{"formula": "bare monoclinic ZrO2(-111)", "case": "C atom (in C5H7O2; bonded to 3 H and C; one of 2 alike) of reacted acetylacetone (enol) (split into C5H7O2 (on Zr) and H (on O)), coverage 0.75 per nm²", "xc": "r2SCAN ΔSCF on r2SCAN+rVV10 geometries", "remark": "not checked against measurements; other products may be lower", "core-level C 1s binding-energy shift (relative to C bonded to 3 H and C in gaseous Hacac, 1.50 Å from its heavy neighbour) [eV]": -0.75, "initial-state part of the C 1s shift (relative to C bonded to 3 H and C in gaseous Hacac, 1.50 Å from its heavy neighbour) [eV]": 0.43, "final-state (screening) part of the C 1s shift (relative to C bonded to 3 H and C in gaseous Hacac, 1.50 Å from its heavy neighbour) [eV]": -1.18}
{"formula": "p(2×1)-O/Mo(110) (0.5 ML, threefold hollow)", "case": "C atom (in C2H5; bonded to 2 H and C, and to 2 Mo of the surface) of reacted AlEt3 (split into C4H10Al (on O) and C2H5 (on Mo)), adsorbed at a surface density of 0.89 × 10¹⁴ per cm²", "xc": "r2SCAN ΔSCF on r2SCAN+rVV10 geometries", "remark": "not checked against measurements; other products may be lower", "core-level C 1s binding-energy shift (relative to C bonded to 2 H, C and Al in gaseous AlEt3, after adding the adsorbate-free surface's work function) [eV]": -0.73, "initial-state part of the C 1s shift (relative to C bonded to 2 H, C and Al in gaseous AlEt3, after adding the adsorbate-free surface's work function) [eV]": 2.13, "final-state (screening) part of the C 1s shift (relative to C bonded to 2 H, C and Al in gaseous AlEt3, after adding the adsorbate-free surface's work function) [eV]": -2.86}
{"formula": "hydroxylated α-cristobalite SiO2(101) (single silanols, 4.9 OH/nm²)", "case": "C atom (in C6H20HfLaN3O2; bonded to 3 H, N and La) of the adsorbed product of the step La-O-H* + Hf(NMe2)4 → La-O-Hf(NMe2)3* + HNMe2 (earlier: LaCp3 binds at O-H and loses Cp as CpH, then H2O replaces the grafted group's Cp with OH, releasing CpH (twice)), adsorbed at a surface density of 0.61 × 10¹⁴ per cm²", "xc": "PBEsol ΔSCF on r2SCAN+rVV10 geometries", "remark": "not checked against measurements; the product may have lower forms; less sure, as electrons probably drifted into a level that the hole pulls down", "core-level C 1s binding-energy shift (relative to C bonded to 3 H and N in gaseous Hf(NMe2)4) [eV]": 0.69}
{"formula": "β-Si3N4(0001) (6.0 NH2/nm², 6.0 NH/nm²)", "case": "C atom (bonded to 3 H and Ga; one of 3 alike) of intact adsorbed GaMe3, adsorbed at a surface density of 0.67 × 10¹⁴ per cm²", "xc": "PBEsol ΔSCF on r2SCAN+rVV10 geometries", "remark": "not checked against measurements", "core-level C 1s binding-energy shift (relative to C bonded to 3 H and Ga in gaseous GaMe3) [eV]": -2.41}
{"formula": "bare Ru(0001)", "case": "C atom (bonded to 3 F and C; C-F 1.35 Å, C-C 1.52 Å) of intact adsorbed hexafluoroacetylacetone (enol), coverage 0.99 per nm²", "xc": "PBEsol ΔSCF on r2SCAN+rVV10 geometries", "remark": "not checked against measurements", "core-level C 1s binding-energy shift (relative to C bonded to 3 F and C in gaseous Hhfac, 1.32, 1.34, 1.35 and 1.54 Å from its heavy neighbours, after adding the adsorbate-free surface's work function) [eV]": -2.48}
{"formula": "4H-SiC slab with SiO2-covered polar surfaces", "case": "C atom (bonded to 1 C at 1.73 Å and 4 Si at 1.88 to 1.92 Å; 2.7 Å from the defect's centre; 1.4 Å into the 4H-SiC from the interface at the Si face (0001) of 4H-SiC) at interstitial H (charge +1; 0.6 Å into the amorphous SiO2 from the interface at the Si face (0001) of 4H-SiC) in a stack", "xc": "HSE06 ΔSCF", "remark": "atoms' shifts narrowly missed their lab check; one small model of the interface", "core-level C 1s binding-energy shift (relative to the mean line inside the 4H-SiC without the defect) [eV]": 1.50}
{"formula": "pristine (-111) facet of m-HfO2", "case": "C atom (in C4F5; bonded to 2 C) of reacted hexafluorobutadiene (split into C4F5 (on Hf and O) and F (on Hf)), adsorbed at a surface density of 0.76 × 10¹⁴ per cm²", "xc": "PBEsol ΔSCF on r2SCAN+rVV10 geometries", "remark": "not checked against measurements; other products may be lower", "core-level C 1s binding-energy shift (relative to C bonded to 2 C and F in gaseous C4F6) [eV]": -3.62}
{"formula": "OH-terminated anatase TiO2(001) (4.7 terminal OH nm⁻²)", "case": "C atom (in C11H24HfN3; bonded to H, 2 C and Hf; one of 5 alike) of reacted HfCp(NMe2)3 (turned into C11H24HfN3 (with H from the slab, on O)), adsorbed at a surface density of 0.78 × 10¹⁴ per cm²", "xc": "HSE06 ΔSCF on r2SCAN+rVV10 geometries", "remark": "not checked against measurements; the real surface's full reconstruction is left out; other products may be lower", "core-level C 1s binding-energy shift (relative to C bonded to H, 2 C and Hf in gaseous HfCp(NMe2)3) [eV]": -0.16}
{"formula": "pristine C54 TiSi2(001)", "case": "C atom (bonded to 3 H and C) of intact adsorbed BuSH, adsorbed at a surface density of 0.64 × 10¹⁴ per cm²", "xc": "RPBE ΔSCF on r2SCAN+rVV10 geometries", "remark": "not checked against measurements; the thin slab distorts; the surface is metastable, as it has a lower form", "core-level C 1s binding-energy shift (relative to C bonded to 3 H and C in gaseous BuSH, after adding the adsorbate-free surface's work function) [eV]": -1.53}
{"formula": "4H-carborundum", "case": "O_i–H_i pair, 4H polytype, charge -1, atom: C with 1 O at 1.41 Å and 3 Si at 1.85 to 1.86 Å, 1.4 Å from the defect", "xc": "r2SCAN ΔSCF", "remark": "such values missed their lab check", "core-level C 1s binding-energy shift (relative to the same site in the perfect crystal) [eV]": 0.63, "core-level C 1s binding-energy shift (relative to the mean over C's sites in the perfect crystal) [eV]": 0.65, "initial-state part of the C 1s shift (relative to the same site in the perfect crystal) [eV]": 0.42, "final-state (screening) part of the C 1s shift (relative to the same site in the perfect crystal) [eV]": 0.21}
{"formula": "bare alpha-Al2O3 (0001)", "case": "C atom (in C4H12NSi; bonded to 3 H and C; one of 2 alike) of reacted SiH3(NEt2) (split into C4H12NSi (on Al and O) and H (on Al)), adsorbed at a surface density of 0.73 × 10¹⁴ per cm²", "xc": "HSE06 ΔSCF on r2SCAN+rVV10 geometries", "remark": "not checked against measurements; other products may be lower", "core-level C 1s binding-energy shift (relative to C bonded to 3 H and C in gaseous SiH3(NEt2)) [eV]": -0.47}
{"formula": "clean Si-Co-Si trilayer-terminated CoSi2(111)", "case": "C atom (in C4CoO4; bonded to O and Co; C-O 1.14 Å, C-Co 1.78 Å; one of 4 alike) of reacted Co2(CO)8 (split into 2 × C4CoO4 (on Co and Si)), adsorbed at a surface density of 0.91 × 10¹⁴ per cm²", "xc": "PBEsol ΔSCF on r2SCAN+rVV10 geometries", "remark": "not checked against measurements; other products may be lower", "core-level C 1s binding-energy shift (relative to C bonded to O and 2 Co in gaseous Co2(CO)8, after adding the adsorbate-free surface's work function) [eV]": -1.56}